Compound; Case; Functional; Remark; Result
P42/nmc tetragonal HfO2, Ca on 6.25% of cation sites, compensating O vacancies on 3.12% of O sites; clamped to the polar phase's (001) plane at +2% biaxial strain, in its own lowest orientation, one quasi-random Hf30Ca2O62 cell; r2SCAN+rVV10; the tetragonal cell is distorted, and is tetragonal only on average; "cell volume per cation 34.40 Å3; mean of the two in-plane normal stresses (positive in tension) 7.4 GPa"
amorphous InGaZnO_x (In/Ga/Zn molar ratio 1/2/1); "Ga atom (neighbours O at 1.87, 1.90, 1.91, 2.01 and 2.02 Å; nearest metal Ga at 2.87 Å; 5.08 Å from the defect) at an O vacancy (charge +1; the missing O was bonded to 1 In, 2 Ga and 1 Zn; nearest metals Ga at 1.8 Å, Zn at 2.3 Å, Ga at 2.4 Å, In at 2.5 Å and Ga at 3.6 Å)"; HSE06 on r2SCAN geometries; "not checked against measurements; a learned potential made the glass; this method's Ga and In couplings were 30 to 70% too small in two measured radicals; the isotropic part lacks core polarization; this form is never the stable one in HSE06"; "isotropic ⁶⁹Ga hyperfine interaction A_iso 48.2 MHz; ⁶⁹Ga principal hyperfine coupling (smallest in magnitude) 46.3 MHz; intermediate-magnitude principal value of the ⁶⁹Ga hyperfine tensor 46.6 MHz; largest-magnitude principal value of the ⁶⁹Ga hyperfine tensor 51.7 MHz"